Computed values

a single Sn adatom on Si(100)-(2×1), with one H on each dimer atom
functional: transition-state theory on HSE06//r²SCAN+rVV10
remark: the same calculation in r2SCAN+rVV10 missed its lab check on barriers; assumes that the spin changes freely along the path; the prefactor is assumed, and may be tenfold off
hop frequency per pathway in the easiest direction at 25 °C: 7.6e-15 s⁻¹
hop frequency per pathway in the easiest direction at 100 °C: 2.4e-09 s⁻¹
hop frequency per pathway in the easiest direction at 250 °C: 0.0050 s⁻¹
hop frequency per pathway in the easiest direction at 400 °C: 17 s⁻¹

single V atom adsorbed on Au(100)
functional: transition-state theory on PBEsol with r²SCAN+rVV10's prefactor
remark: the same calculation in r2SCAN+rVV10 missed its lab check on barriers
hop frequency per pathway in the easiest direction at 25 °C: 3.1e-05 s⁻¹
hop frequency per pathway in the easiest direction at 100 °C: 0.091 s⁻¹
hop frequency per pathway in the easiest direction at 250 °C: 810 s⁻¹
hop frequency per pathway in the easiest direction at 400 °C: 130000 s⁻¹

isolated Pt atom adsorbed on 1L-WS<sub>2</sub> at +1.5% biaxial strain
functional: transition-state theory on PBEsol with r²SCAN+rVV10's prefactor
remark: the same calculation in r2SCAN+rVV10 missed its lab check on barriers
hop frequency per pathway in the easiest direction at 25 °C: 0.17 s⁻¹
hop frequency per pathway in the easiest direction at 100 °C: 90 s⁻¹
hop frequency per pathway in the easiest direction at 250 °C: 110000 s⁻¹
hop frequency per pathway in the easiest direction at 400 °C: 5.9e+06 s⁻¹

Mo on Ta(110)-supported pseudomorphic bilayer Ti (one adatom)
functional: transition-state theory on r²SCAN+rVV10 with PBEsol's prefactor
remark: not checked against measurements; the added element's arrangement is assumed; only a scale, as the barrier is under 3 kT
hop frequency per pathway in the easiest direction at 400 °C: 3.2e+11 s⁻¹